When SrAl2HfO6 in P4/mmm is calculated with r²SCAN, the volume is 10 A^3/atom.